DFT results

Crystal & Space group & Method & Result \\
\hline
MnRh$_{3}$Al$_{2}$ & #164 & DFT (r2SCAN) & bare Drude plasma energy 4.50 eV; minimum Drude plasma frequency over polarization directions 4.12 eV; lowest bulk plasmon energy 19.59 eV; fraction of incident sunlight absorbed by an opaque specimen 47 %; light transmittance τ$_{v}$ of a 10 nm layer 25 %; spectral width of the indefinite-permittivity range 0.00 eV \\
BaCu(SeO$_{3}$)$_{2}$ & #14 & DFT (r2SCAN) & 46 component of the elastic stiffness tensor in Voigt notation 4.3 GPa \\
SrAuSi2 & P21/m & DFT (r2SCAN) & imaginary part of the interband dielectric function at 0.5 eV 12; imaginary part of the interband dielectric function at 0.75 eV 13; imaginary part of the interband dielectric function at 1 eV 19; imaginary part of the interband dielectric function at 1.25 eV 21; imaginary part of the interband dielectric function at 1.5 eV 20; imaginary part of the interband dielectric function at 2 eV 18 \\
C$_{16}$H$_{20}$Mo$_{6}$N$_{6}$O$_{22}$Zn & #2 & r²SCAN+rVV10 & average QTAIM atomic volume of Zn 8.8 Å³; average QTAIM atomic volume of Mo 9.2 Å³; average QTAIM atomic volume of C 10.4 Å³; average QTAIM atomic volume of O 15.4 Å³; average QTAIM atomic volume of N 12.4 Å³; average QTAIM atomic volume of H 4.1 Å³ \\